Crystal, Case, Theory, Remark, ¹⁷O a_iso [MHz], ¹⁷O hyperfine principal value (smallest in magnitude) [MHz], Intermediate-magnitude principal value of the ¹⁷O hyperfine tensor [MHz], Largest-magnitude principal component of the oxygen-17 hyperfine interaction [MHz]
amorphous InGaZnO4 of low density (4.75 g/cm³), "O atom (neighbours Ga at 1.85 Å (which has 3 O), Ga at 1.90 Å (4 O), Zn at 2.07 Å (4 O); 3.34 Å from the defect) at an O vacancy holding one H (charge 0; as H on metal; the missing O was bonded to 2 In, 1 Ga and 1 Zn; nearest metals In at 1.9 Å, In at 2.5 Å, Zn at 2.6 Å, Ga at 2.9 Å and Zn at 3.4 Å)", r2SCAN meta-GGA, not checked against measurements; a learned potential made the glass; it may ionize in a larger cell; this form is never the stable one in HSE06, -91.0, -81.0, -82.0, -109
amorphous phase of In-Ga-Zn-O with 1:1:2 cation stoichiometry, "O atom (neighbours Ga at 1.82 Å (which has 3 O), Zn at 1.96 Å (4 O), In at 2.02 Å (4 O); 2.8 Å from the defect) at an O vacancy with one H 2.2 Å away (charge 0; as H on metal; the missing O was bonded to 2 Ga and 1 Zn; the metals nearest to the vacant site are Ga at 1.9 Å, Zn at 2.5 Å, Ga at 2.7 Å, Zn at 3.1 Å and Zn at 3.2 Å)", HSE06 on r²SCAN geometries, not checked against measurements; a learned potential made the glass; this form is never the stable one in HSE06, -44.3, -34.2, -34.8, -63.9